| formula | space group | case | functional | remark | result |
|---|---|---|---|---|---|
| isolated neutral N–Ir atom pair | - | lowest-energy state found, μ > 0 for Ir(δ+) polarity | scalar-relativistic r2SCAN | - | permanent dipole moment (PDM) at R = 1.1 Å -1.62 D; permanent dipole moment (PDM) at R = 1.2 Å -0.75 D; permanent dipole moment (PDM) at R = 1.3 Å -0.01 D; permanent dipole moment (PDM) at R = 1.4 Å 0.60 D; permanent dipole moment (PDM) at R = 1.5 Å 1.10 D |
| amorphous In-Ga-Zn oxide (In:Ga:Zn = 3:2:1) | - | H atom (neighbours Ga at 1.91 Å (which has 4 O), In at 2.43 Å (4 O); nearest O at 2.13 and 2.41 Å) with the most spin in its sphere at interstitial H (charge 0; as H on metal; nearest metals Ga at 1.9 Å, In at 2.4 Å, In at 2.5 Å, In at 2.6 Å and Ga at 2.9 Å) | DFT (r2SCAN) | a learned potential made the glass; this form is never the stable one in HSE06 | s-like net spin within the atom's PAW radius 0.272 electrons |
| bare (0001) β-Si3N4 | - | surface N atom (bonded to 2 Si, and to Zn of the adsorbate; 0.2 Å below the adsorbate-free surface's top heavy atom; N-Si 1.63 to 1.74 Å, N-adsorbate Zn 2.17 Å) beside reacted ZnEt2 (split into C2H5Zn (on N and Si) and C2H5 (on Si)), surface coverage 0.67 nm⁻² | r2SCAN on r2SCAN+rVV10 geometries | the surface is metastable, as it has a lower form; other products may be lower | Bader atomic charge q(N) in the electronic ground state -2.11 e; q_Bader(N) with the core hole (hole charge included) -1.63 e |
| one Ti atom on free-standing single-layer 1H-MoS2 with a lone substitutional Nb on one Mo position | - | relaxed adsorption geometry | r2SCAN+rVV10 | - | net atomic charge of Ti from Bader analysis 1.18 e; Ti magnetic moment (Hirshfeld) 2.14 μB; total spin moment M_tot 3 μB; minimum Ti–S separation 2.41 Å; minimum Ti–Nb separation 3.04 Å |
| gaseous RhI3 | - | - | r2SCAN-D4//PBE0-D3(BJ) | - | E(S = 1) − E(S = 0) 0.3 kJ mol⁻¹; energy of the quintet relative to the singlet 8.3 kJ/mol |
| step in which adsorbed Ir(CH2CHCHCH2) and adsorbed O react to give adsorbed Ir(CH2CHCCH2) and adsorbed OH on Ir(211) | - | - | rev-vdW-DF2 | this method missed its lab check | activation barrier with respect to the separately adsorbed reactants 1.87 eV |
| H-passivated Si(001)-2×1, except at the reaction site, with a single Ge atom in the closest non-bonded top-layer site of the same type | - | reaction SiH2Cl2(g) → SiH2Cl* + Cl* (dissociative adsorption) at the two atoms of one dimer (bare Si and bare Si), 2.36 nm² surface cell | transition-state theory on HSE06-D3(BJ)//r2SCAN+rVV10 with a CCSD(T) cluster correction | r2SCAN+rVV10 missed its lab check on barriers | log10 of the rate constant in s⁻¹ from the adsorbed state at 800 °C 11.3; log10 of the rate constant in s⁻¹ from the adsorbed state at 1000 °C 11.4 |
| gaseous PtOF2 | - | name: difluorooxoplatinum | binary-encounter-Bethe (BEB) theory on Hartree-Fock orbitals with an ωB97M-V threshold | not checked against measurements; Hartree-Fock's electronic state may differ from DFT's | k_ion (Maxwellian electrons, kBT = 2 eV) 3.3e-17 m³/s; k_ion (Maxwellian electrons, kBT = 3 eV) 4.4e-16 m³/s; k_ion (Maxwellian electrons, kBT = 5 eV) 4.5e-15 m³/s; k_ion (Maxwellian electrons, kBT = 10 eV) 3.4e-14 m³/s |
| amorphous InGaZnO4 | - | In atom (with a share of the trapped electrons; neighbours O at 2.19, 2.20, 2.23, 2.24 and 2.28 Å; nearest metal Ga at 2.95 Å; 1.85 Å from the defect) at an O vacancy (charge 0; the missing O was bonded to 3 In and 1 Ga; nearest metals Ga at 1.4 Å, In at 1.9 Å, In at 2.2 Å, In at 2.6 Å and Ga at 3.4 Å) | DFT (r2SCAN) | a learned potential made the glass | ns(defect) − ns(no defect) within the same atom's sphere 0.05 |
| threefold-coordinated Si atom bonded to two Si and one O, close to the HfO2/Si(001) interface | - | 0.4 Å into the Si from interface 1, the upper (001) face of Si against HfO2, total charge 0, reaction: Si• + H2 → Si-H + H | r2SCAN + transition-state theory with a kT/h prefactor | one path at one site in one model; the released atom ends up bonded, not free; the same calculation in HSE06 missed its lab check | log₁₀ of the forward reaction rate (s⁻¹) including zero-point energy at 125 °C 5.5; log₁₀ of the forward reaction rate (s⁻¹) including zero-point energy at 400 °C 8.8 |
| Zr5Ir3 | P63/mcm | after r2SCAN structural relaxation | r2SCAN + spin-orbit coupling + Boltzmann transport with a constant mean free path | the same calculation in r2SCAN missed its lab check; so anisotropic that a polycrystal's value can lie far from the mean | ordinary low-field Hall coefficient RH for B ∥ a at 295 K (negative for electrons) 0.444 ×10⁻¹⁰ m³/C; weak-field ordinary Hall constant at 295 K for a c-axis field (positive if hole-like) -23.3 ×10⁻¹⁰ m³/C; orientationally averaged weak-field ordinary Hall coefficient at 295 K -7.48 ×10⁻¹⁰ m³/C |
| amorphous HfO2 with 6.7 OH/nm² | - | reaction Hf(NMe2)4 → HfC8H24N4(H)* (in which the surface's O-H bond parts, with what it took from the surface in brackets; Hf(NMe2)4 = tetrakis(dimethylamido)hafnium) at a full inhibitor layer of (diethylamino)trimethylsilane (bound by SiMe3(NEt2) + H* → SiC3H9* + C4H11N; 2.5 per nm²), less one molecule per cell,, 1.19 nm² supercell | ωB97M-V//r2SCAN+rVV10 | not checked against measurements; one patch of a glass that a learned potential made | energy of the transition state with respect to the separated reactants -0.72 eV; energy barrier with respect to the adsorbed state 0.43 eV; ETS(inhibited) − ETS(uninhibited), each at its best site 1.92 eV |
| step in which adsorbed W(C2H5)F5 and adsorbed H react to give adsorbed WF5 and adsorbed C2H6 on W(110) | - | - | harmonic transition-state theory on r2SCAN+rVV10//rev-vdW-DF2 | the same calculation in rev-vdW-DF2 missed its lab check on barriers; only an estimate, as no saddle converged; a reactant or product has no intact minimum | base-10 logarithm of the per-site reverse rate constant in s⁻¹ at 300 °C and unit coverages 0.6 |
| Ru2Si | Pnma | free-standing (010) slab, 0.4 nm thick,, [001] transport, 2 ML slab, 300 K | PBEsol + non-self-consistent spin-orbit coupling on rescaled r2SCAN geometries | not checked against measurements; very sensitive to the Fermi level | ballistic conductance per width G/W at -0.2 eV relative to the Fermi level 2.99 G₀/nm; ballistic conductance per width G/W at -0.1 eV relative to the Fermi level 2.24 G₀/nm; ballistic conductance per width G/W at +0.1 eV relative to the Fermi level 2.88 G₀/nm; ballistic conductance per width G/W at +0.2 eV relative to the Fermi level 3.83 G₀/nm |
| a-InGaO (In:Ga = 1:5) | - | O atom (bonded to 2 In and 1 Ga; 2.92 Å from the defect) at an O vacancy (charge 0; the missing O was bonded to 2 In and 2 Ga; nearest metals In at 2.0 Å, In at 2.0 Å, Ga at 2.1 Å, Ga at 2.5 Å and Ga at 3.1 Å) | DFT (r2SCAN) | such values missed their lab check; a learned potential made the glass | ¹⁷O NMR quadrupolar coupling parameter C_Q 5.14 MHz; quadrupolar asymmetry parameter ηQ 0.80 |
| otherwise hydrogen-covered silicon (110) face | - | band of the symmetric Si-H stretch of SiH2 bonded to Cl and Si (one mode per cell) at the reacting site after the step SiH2Cl2(g) → SiH2Cl* + Cl* (at two bonded surface atoms (bare Si and bare Si)), cell area 1.3 nm² | DFT-PBEsol | the product may have lower forms | harmonic frequency ω 2137 cm⁻¹ |
| the reaction CHCH2OH* → CCH2OH* + H* on Ru(0001) | - | - | rev-vdW-DF2 | this method missed its lab check | reaction barrier measured from the adsorbed reactant 0.19 eV |
| amorphous SiO2 with 4.1 OH/nm² | - | reaction O-H* + WCl5 → O-WCl4* + HCl at a full inhibitor layer of acetic acid (bound by AcOH + OH* → C2H3O2* + H2O; 3.4 per nm²), 1.45 nm² surface unit cell, gas-phase pressure of 10 Pa | transition-state theory on optB88-vdW//r2SCAN+rVV10 | not checked against measurements; one patch of a glass that a learned potential made; the slab has a lower form; with estimated vibrations | log10 of the net turnover frequency in s⁻¹ at 250 °C, neglecting competing reactions -12.9; log10 of the net turnover frequency in s⁻¹ at 400 °C, neglecting competing reactions -10.1; log10 of the net turnover frequency in s⁻¹ at 550 °C, neglecting competing reactions -8.2 |
| amorphous Si2N2O | - | one He atom, at one cell's bottleneck, in a ring of 6 Si, 5 N and 1 O atoms, centred 1.97 Å from the nearest atom of the undisturbed glass, closest contact He to O 2.09 Å, at the transition state | r2SCAN+rVV10 | a learned potential made the glass | rigid-host harmonic ω_max of the guest 700 cm⁻¹; guest harm. vib. freq. (2nd highest, glass fixed) 340 cm⁻¹ |
| Fe(PF3)2 → Fe(PF3) + PF3 (gas phase) | - | - | PBE0-D3(BJ)//ωB97X-D3(BJ) | not checked against measurements; a ground state's spin is unsure | bond dissociation energy (BDE) at 0 K 1.04 eV |
| borophosphosilicate glass with three B and two P to 14 Si (modelled as Si28B6P4O75) | - | one Ne atom, at one cell's bottleneck, in a ring of 7 Si, 1 B, 3 P and 11 O atoms, centred 2.42 Å from the nearest atom of the undisturbed glass, closest contact Ne to O 2.53 Å | r2SCAN on r2SCAN+rVV10 geometries | not checked against measurements; the glass is a bond-switching model | bottleneck energy of the easiest permeation path through the glass, relative to the permeant in vacuum 0.23 eV; migration barrier from the lowest-energy site to the highest saddle point on the most favorable path through the glass 0.29 eV |
| amorphous mixed oxide of indium, gallium and zinc in the atomic proportions 2:1:1 | - | Ga atom (bonded to 4 O at 1.80 to 1.97 Å), pristine, quenched model 2 | LAK on r2SCAN geometries | such values missed their lab check; a learned potential made the glass | gallium-71 quadrupolar coupling C_Q -27.7 MHz |
| the aqueous cleavage of the Ti-O bond of TiF3-OTi(OH)3 (a cluster model of TiO2) by water | - | 3 further explicit waters, in pure water, hydrolysis | r2SCAN-D4/SMD//B3LYP-D4 | this method missed its lab check; the change with temperature is unreliable; the metal has fewer neighbors than in many solids, so may react far more easily than its film; the metal may hold too few waters; ωB97M-V's barriers on metals are below measured ones; forms with a further bridge, which can be much lower, were left out | log10 k (Eyring, per bond, k in s⁻¹, 80 °C, pure water) 4.6; log10 k (Eyring, per bond, k in s⁻¹, 160 °C, pure water) 5.9 |
| hydroxylated m-ZrO2(-111), bridging OH coverage 4.5 nm⁻² | - | reaction [C2H3O2]* + Ru(tmm)(CO)3 → [C2H3O2]Ru(tmm)(CO)2* + CO (Ru(tmm)(CO)3 = tricarbonyl(trimethylenemethane)ruthenium) at a full inhibitor layer of acetic acid (bound by AcOH + OH* → C2H3O2* + H2O; 4.5 per nm²), 1.33 nm² surface unit cell, gas-phase pressure of 10 Pa | transition-state theory on r2SCAN+rVV10 | not checked against measurements; with estimated vibrations | log10 of the net turnover frequency in s⁻¹ at 150 °C, neglecting competing reactions -17.8; log10 of the net turnover frequency in s⁻¹ at 250 °C, neglecting competing reactions -14.5; log10 of the net turnover frequency in s⁻¹ at 350 °C, neglecting competing reactions -12.3 |